{"compound": "pristine Ir(111)", "system": "ordered monolayer of the thiol C6HF5S (R-SH → RS* + ½ H2, R = pentafluorophenyl), 2.62 molecules per nm², 1 per cell", "method": "rev-vdW-DF2", "remark": "this kind of calculation missed its lab check; such tilts were far too large; a ring has leant over, and binds through its carbons", "chain tilt angle from the surface normal [deg]": 70}
{"compound": "uncoated rutile-phase GeO2(110)", "system": "ordered monolayer of the carboxylic acid C5H10O2 (R-COOH → RCOO* + H*, R = butyl, H* on a surface anion), 2.8 molecules per nm², 1 per cell", "method": "rev-vdW-DF2", "remark": "this kind of calculation missed its lab check; sensitive to the slab's thickness; such tilts were far too large", "chain tilt angle from the surface normal [deg]": 84}
{"compound": "uncoated rutile-phase TiO2(110)", "system": "ordered monolayer of the carboxylic acid C7HF5O2 (R-COOH → RCOO* + H*, R = pentafluorophenyl, H* on a surface anion), 2.61 molecules per nm², 1 per cell", "method": "rev-vdW-DF2", "remark": "this kind of calculation missed its lab check; sensitive to the slab's thickness; such tilts were far too large", "chain tilt angle from the surface normal [deg]": 7}
{"compound": "pristine Ti(0001)", "system": "ordered monolayer of the thiol C4H10S (R-SH → RS* + ½ H2, R = butyl), 4.49 molecules per nm², 1 per cell", "method": "rev-vdW-DF2", "remark": "this kind of calculation missed its lab check; r2SCAN+rVV10's magnetism here may be an artefact; such tilts were far too large; without spin, though the layer may be magnetic", "chain tilt angle from the surface normal [deg]": 44}
{"compound": "bare Ag(111)", "system": "ordered monolayer of C6H6O (R-OH → RO* + ½ H2, R = phenyl), 3.47 molecules per nm², 1 per cell", "method": "rev-vdW-DF2", "remark": "this kind of calculation missed its lab check; such tilts were far too large", "chain tilt angle from the surface normal [deg]": 51}
{"compound": "pristine Al(111)", "system": "ordered monolayer of the phosphonic acid C12H24F3O3P (R-PO(OH)2 → RPO3H* + ½ H2, R = 12,12,12-trifluorododecyl), 3.63 molecules per nm², 1 per cell", "method": "rev-vdW-DF2", "remark": "this kind of calculation missed its lab check; such tilts were far too large", "chain tilt angle from the surface normal [deg]": 50}